[r²SCAN+rVV10] ordered Hf₀.₅Zr₁.₅NiGeSi in Cm: N(E) within ~0.2 eV of EF = 0.544 states/eV per atom
[HSE06 hybrid DFT] alpha-Ta2C in P-3m1: N(E) within ~0.2 eV of EF = 0.202 states/eV per atom, Fermi-surface average of vF = 5.265 10⁵ m/s, Voigt–Reuss–Hill shear modulus = 150.0 GPa, Young's modulus E in the Hill approximation = 381.6 GPa, elastic stiffness c11 = 503.9 GPa, elastic stiffness c12 = 184.7 GPa
[DFT-LDA] 1T-titanium disulfide, strained +3% in shear between [11̄00] and [112̄0]: N(E) within ~0.2 eV of EF = 0.224 states/eV per atom, Fermi-surface average of vF = 3.733 10⁵ m/s, strain energy = 3.078 meV per atom, tangential stress = 1.877 GPa
[DFT (PBEsol)] Cr3Al2C2 in Cmmm (remark: not the ground state): N(E) within ~0.2 eV of EF = 0.834 states/eV per atom, spin polarization near EF = 12.84 %, highest spin magnetic moment among all atomic sites = 1.655 Bohr magnetons
[MS0] HfTa2WC3 in R3m: N(E) within ~0.2 eV of EF = 0.305 states/eV per atom
[r2SCAN meta-GGA] La6FeCoSn2 in I4mm, -3% uniaxial strain along [100]: N(E) within ~0.2 eV of EF = 0.577 states/eV per atom
[r²SCAN+SOC] Fe3Al in I4/mmm, -3% biaxial strain in the (001) plane: N(E) within ~0.2 eV of EF = 0.694 states/eV per atom, highest spin magnetic moment among all atomic sites = 2.544 Bohr magnetons, largest single-atom μ_orb (magnitude) = 0.073 Bohr magnetons; vs experiment: unstrained Fe3Al (D03, Fm-3m): ordered moment 1.46 μB (for Fe, Fe1 site)
[SCAN] In3S4 in Cmmm: N(E) within ~0.2 eV of EF = 0.132 states/eV per atom